Computed values

Within r²SCAN with HSE06 band edges, the interface between LaZn₅ and Si (001) (remark: this method failed its lab check) is found to have a φ_Bn of 0.35 eV and a φ_Bp of 0.77 eV. the RuAl (110)/NaF (110) interface was studied in r²SCAN+rVV10, where its interfacial spacing d equals 2.26 Å. Within HSE06 with r²SCAN's spin-orbit shift, PtSTe on WS2 is found to have a calculated E_g(WS₂) of 2.044 eV and a calculated E_g(PtSTe) of 1.230 eV. the HfS₂ (0001)/RbAlF₄ (100) interface was studied in r²SCAN+rVV10, where its work of separation equals 0.22 J m-2, its smallest cross-interface atomic separation equals 3.14 Å and its interface dipole potential equals 0.21 eV. Within r²SCAN+rVV10, the HfB₁₂ (110)/CdZnTe₂ (100) [zincblende (110)] interface is found to have a smallest cross-interface atomic separation of 2.19 Å and an interface dipole potential of 0.50 eV. Within a dielectric-dependent hybrid+SOC, the interface of BaSn₀.₇₅Ti₀.₂₅O₃ with LaGa₀.₂₅Sc₀.₇₅O₃, (001) orientation, at the in-plane lattice constant of LaGa₀.₂₅Sc₀.₇₅O₃ (remark: this method failed a lab check: barrier for electrons) is found to have a CBO (LaGa₀.₂₅Sc₀.₇₅O₃ relative to BaSn₀.₇₅Ti₀.₂₅O₃) of 1.950 eV. a NaLuS₂ (101̄4)/ZrOS (110) junction was studied in r²SCAN+rVV10 with HSE06 band edges, where its VBO (NaLuS₂ relative to ZrOS) equals 0.58 eV and its CBO (NaLuS₂ relative to ZrOS) equals 0.34 eV. Within r²SCAN+rVV10 with HSE06 band edges, an OsAl₂ (001)/ferroelectric orthorhombic HfO₂ (100) junction is found to have a VBO (OsAl₂ relative to HfO₂) of 3.53 eV and a CBO (OsAl₂ relative to HfO₂) of -1.47 eV.